{"formula": "V4I3Br5", "sg": "Cm", "xc": "HSE06+D3(BJ)", "remark": "not the ground state", "magnetic moment [μB per atom]": 1.0}
{"formula": "GaFe₃Si₂", "sg": "P6/mmm", "case": "(0001)-plane biaxial strain: +1.6%, cell clamped out of plane", "xc": "AM05", "magnetic moment [μB per atom]": 0.0}
{"formula": "Mg₂Ti₃", "sg": "R3̄m", "case": "biaxial ε∥ = -0.8%, (0001) plane", "xc": "DFT (PBEsol)", "magnetic moment [μB per atom]": 0.4}
{"formula": "Co₂BaF₆", "sg": "P3̄1m", "case": "+1.6% [112̄0] uniaxial strain", "xc": "PBEsol+U", "magnetic moment [μB per atom]": 0.7}
{"formula": "MnCaF₆", "sg": "R3̄", "case": "under uniaxial strain of -4.5% in the [0001] direction, other dimensions fixed", "xc": "DFT (r2SCAN)", "magnetic moment [μB per atom]": 0.4}
{"formula": "Ni₂PtCu₃", "sg": "P3m1", "xc": "DFT (LDA)", "magnetic moment [μB per atom]": 0.1}
{"formula": "VTe₂", "sg": "P3̄m1", "case": "fixed SnTe₂ cell", "xc": "DFT (PBEsol)", "magnetic moment [μB per atom]": 0.6}
{"formula": "CoWZrSi₂", "sg": "I4̄m2", "case": "(110)-plane biaxial strain: +3%, cell clamped out of plane", "xc": "DFT (PBEsol)", "magnetic moment [μB per atom]": 0.3}
{"formula": "Cr₃Si", "sg": "Fm3̄m", "xc": "DFT (PBEsol)", "magnetic moment [μB per atom]": 0.2}
{"formula": "Cd2MnS3", "sg": "P63mc", "xc": "SOGGA", "remark": "not the ground state", "magnetic moment [μB per atom]": 0.8}
{"formula": "NiRh₂Co", "sg": "I4̄m2", "xc": "DFT (LDA)", "magnetic moment [μB per atom]": 0.6}
{"formula": "NiCu₂SiO₄", "sg": "P2/m", "case": "+0.8% [001] uniaxial strain", "xc": "HLE17", "magnetic moment [μB per atom]": 0.2}
{"formula": "Co₂P₂O₇", "sg": "C2/m", "xc": "r²SCAN+rVV10", "magnetic moment [μB per atom]": 0.5}
{"formula": "GaNi₂Pd", "sg": "P4/mmm", "xc": "revTPSS", "magnetic moment [μB per atom]": 0.2}
{"formula": "SnGaMn", "sg": "I4mm", "case": "biaxial ε∥ = +1.5%, (001) plane", "xc": "hybrid DFT (HSE06)", "magnetic moment [μB per atom]": 0.0}
{"formula": "TiFe3Al2", "sg": "P4/mmm", "xc": "DFT (PBEsol)", "magnetic moment [μB per atom]": 0.2}
{"formula": "MnCaSi₂O₆", "sg": "R3̄", "case": "-1% [112̄0] uniaxial strain", "xc": "r²SCAN+rVV10", "magnetic moment [μB per atom]": 0.5}
{"formula": "IrMn₃Hf₂", "sg": "R3̄m", "case": "biaxial ε∥ = -3%, (112̄0) plane", "xc": "HSEsol", "remark": "not the ground state", "magnetic moment [μB per atom]": 1.4}
{"formula": "Mn₃Be₃Se₄Te₂", "sg": "P3m1", "xc": "hybrid DFT (HSE06)", "remark": "not the ground state", "magnetic moment [μB per atom]": 1.2}
{"formula": "Ga₃Co₄Mn", "sg": "R3̄m", "xc": "optB86b-vdW", "magnetic moment [μB per atom]": 0.6}
{"formula": "FePO", "sg": "P2₁/c", "xc": "DFT (r2SCAN)", "magnetic moment [μB per atom]": 0.3}
{"formula": "Mn₃BeTe₄", "sg": "Cm", "xc": "DFT (LDA)", "magnetic moment [μB per atom]": 0.0}
{"formula": "TiMnAu4", "sg": "Cmmm", "xc": "r²SCAN+rVV10", "magnetic moment [μB per atom]": 0.8}
{"formula": "NiIr", "sg": "P4/mmm", "case": "fixed IrRh cell", "xc": "DFT (PBEsol)", "magnetic moment [μB per atom]": 0.0}